Calculated properties

With r2SCAN meta-GGA, we obtain for tetragonal Sr₄Pd₄Si (space group P4₂/n) an average interband ε₂ between 800 and 2500 nm of 31.
With r2SCAN meta-GGA, we obtain for MnPtGa (space group P-6m2) an average interband ε₂ between 800 and 2500 nm of 20.
Calculations on CaLa2Pd4As4 (space group Pmmm) with r2SCAN meta-GGA yield an average interband ε₂ between 800 and 2500 nm of 22.
Calculations on orthorhombic CoNiP (space group Pnma) with r2SCAN meta-GGA yield an average interband ε₂ between 800 and 2500 nm of 33.
With r2SCAN meta-GGA, we obtain for PdAu6Al2 (space group C2/m) an average interband ε₂ between 800 and 2500 nm of 42.
With r2SCAN meta-GGA, we obtain for rhombohedral Sc₄NiRu₂In (space group R-3m) an average interband ε₂ between 800 and 2500 nm of 41.
With r2SCAN meta-GGA, we obtain for HoNiSi2 (space group Cmcm) an average interband ε₂ between 800 and 2500 nm of 20.
Calculations on tetragonal EuCu₄P₃ (space group P4/mmm) with r2SCAN meta-GGA yield an average interband ε₂ between 800 and 2500 nm of 17.